Simulation summary

Within DFT (PBEsol), trigonal Al2BP3 [No. 156] (-2.4% biaxial strain in the (0001) plane) is found to have a strain normal to the (0001) plane of 1.106 %.
rhombohedral AlInO3 [No. 160] (-1% biaxial strain in the (0001) plane) was studied in DFT (PBEsol), where its strain normal to the (0001) plane equals 0.812 %.
MgZnO2 [P-6m2] (-2% biaxial strain in the (0001) plane) was studied in DFT (PBEsol), where its strain normal to the (0001) plane equals 1.921 %.
Within DFT (r2SCAN), SnSi3 [P3m1] (+1% biaxial strain in the (0001) plane) is found to have a strain normal to the (0001) plane of -0.298 %.